Calculations on rhombohedral InAlO$_3$ [#155] (+1.5% [0001] uniaxial strain) with DFT-PBEsol yield a volume of 11 Å³/atom.